Computed values

| Crystal | Case | Functional | Remark | Thermochemical threshold energy at 0 K [eV] |
|---|---|---|---|---|
| gas-phase ion-pair formation e⁻ + VO(OEt)3 → VO(OEt)2⁻ + OEt⁺ (rearranged) + e⁻ | - | PBE0-D3(BJ)//ωB97X-D3(BJ) | not checked against measurements | 8.62 |
| gas-phase ion-pair formation e⁻ + Mo(NtBu)(NMe2)2 → Mo(NtBu)(NMe2)⁻ + NMe2⁺ (rearranged) + e⁻ | - | PBE0-D3(BJ)//ωB97X-D3(BJ) | not checked against measurements; a ground state's spin is unsure | 8.18 |
| gas-phase ion-pair formation e⁻ + Pt(OH)(acac) → Pt(acac)⁺ + OH⁻ + e⁻ | acac: acetylacetonato | B2GP-PLYP-D3(BJ)//ωB97X-D3(BJ) | not checked against measurements | 8.85 |
| gas-phase ion-pair formation e⁻ + GaH2(hmds) → GaH2⁺ + hmds⁻ + e⁻ | hmds: bis(trimethylsilyl)amido | ωB97M-V//ωB97X-D3(BJ) | not checked against measurements | 8.46 |
| gas-phase dissociative electron attachment e⁻ + Ti(vinyl)(NMe2)3 → Ti(vinyl)(NMe2)2⁻ (rearranged) + NMe2 | - | r2SCAN-D4//ωB97X-D3(BJ) | not checked against measurements | 3.08 |
| gas-phase electron-impact dissociation of the THF adduct WOCl4(THF) into the ion pair WCl4(THF)⁺/O⁻ | thf: tetrahydrofuran | ωB97M-V//ωB97X-D3(BJ) | not checked against measurements | 11.59 |
| gas-phase ionizing electron–VCl3(NiPr2) collision yielding VCl3 + NiPr2⁺ + 2e (fragment ion rearranged) | - | ωB97M-V//ωB97X-D3(BJ) | not checked against measurements | 7.23 |
| the gas-phase ion-pair formation e⁻ + MoCl5(thf) → MoCl5⁻ + THF⁺ + e⁻ | thf: tetrahydrofuran | PBE0-D3(BJ)//ωB97X-D3(BJ) | not checked against measurements | 5.79 |
| gas-phase dissociative electron attachment e⁻ + V(NtBu)Cl3 → V(NtBu)Cl2⁻ + Cl | - | r2SCAN-D4//ωB97X-D3(BJ) | not checked against measurements | 1.77 |
| the gas-phase dissociative electron attachment e⁻ + GeMe3(O2CH) → GeMe3 + O2CH⁻ | - | CCSD(T)//ωB97X-D3(BJ) | not checked against measurements | 1.18 |
| ZrCl2(O2CH)⁻ + Cl dissociation channel of electron attachment to an isolated ZrCl3(O2CH) molecule | - | CCSD(T)//ωB97X-D3(BJ) | not checked against measurements; a ground state's spin is unsure | 3.58 |
| gas-phase ion-pair formation e⁻ + Ti(tBu)(OMe)3 → Ti(OMe)3⁻ + tBu⁺ + e⁻ | - | B2GP-PLYP-D3(BJ)//ωB97X-D3(BJ) | not checked against measurements | 8.95 |
| gas-phase dissociative ionization e⁻ + Te(NH2)(NEt2) → Te(NH2)⁺ + NEt2 + 2 e⁻ | - | ωB97M-V//ωB97X-D3(BJ) | not checked against measurements; a ground state's spin is unsure | 9.93 |
| gas-phase dissociative ionization e⁻ + Zr(OMe)4 → Zr(OMe)3⁺ + OCH3 + 2 e⁻ | - | CCSD(T)//ωB97X-D3(BJ) | not checked against measurements | 10.82 |
| gas-phase dissociative electron attachment e⁻ + NbCl5(OMe2) → NbCl4(OMe2)⁻ + Cl | - | ωB97M-V//ωB97X-D3(BJ) | not checked against measurements; far from the other functionals | 0.36 |
| gas-phase dissociative ionization e⁻ + Pt(CO)3(SMe2) → Pt(CO)2(SMe2) + CO⁺ + 2 e⁻ | - | ωB97M-V//ωB97X-D3(BJ) | not checked against measurements | 14.85 |
| gas-phase dissociative electron attachment e⁻ + Si(OMe)2(OEt) → Si(OMe)(OEt) + OCH3⁻ | - | CCSD(T)//ωB97X-D3(BJ) | not checked against measurements | 1.31 |
| dissociative attachment of a free electron to gas-phase Co(allyl)(CO)2, producing Co(CO)2⁻ and the allyl radical | - | CCSD(T)//ωB97X-D3(BJ) | not checked against measurements; some of this molecule's thresholds have a large triples correction; a ground state's spin is unsure | 2.46 |
| gas-phase ion-pair formation e⁻ + Mo(NMe2) → Mo⁻ + NMe2⁺ (rearranged) + e⁻ | - | PBE0-D3(BJ)//ωB97X-D3(BJ) | not checked against measurements | 7.65 |
| gas-phase dissociative electron attachment e⁻ + SiCl3(StBu) → SiCl3 + StBu⁻ | - | CCSD(T)//ωB97X-D3(BJ) | not checked against measurements | 1.71 |
| gas-phase dissociative ionization e⁻ + Pt(MeCp)HMe2 → Pt(MeCp)Me2⁺ + H + 2 e⁻ | - | ωB97M-V//ωB97X-D3(BJ) | not checked against measurements | 9.59 |
| polar dissociation of an isolated NbF5(AsH3) molecule to NbF5⁻ and AsH3⁺ by electron impact | - | CCSD(T)//ωB97X-D3(BJ) | not checked against measurements | 8.19 |
| gas-phase ion-pair formation e⁻ + Cu(dmae)2 → Cu(dmae)⁻ + dmae⁺ (rearranged) + e⁻ | dmae: 2-dimethylaminoethoxo | PBE0-D3(BJ)//ωB97X-D3(BJ) | not checked against measurements | 7.98 |
| the gas-phase ion-pair formation e⁻ + MnCp(CO)2(PF3) → Mn(CO)2(PF3)⁺ + Cp⁻ + e⁻ | - | B2GP-PLYP-D3(BJ)//ωB97X-D3(BJ) | not checked against measurements; the double hybrid and the other functionals disagree | 11.19 |